Simulation summary

9R Li [R-3m], neutral Li interstitial, 48-atom cell by GGA-PBEsol => largest shift of a host atom 1.202 Å
orthorhombic Ti₂N₂O [No. 36], (110) surface, slab thickness = 10.3 Å by GGA-PBEsol => calculated smallest direct gap 2.249 eV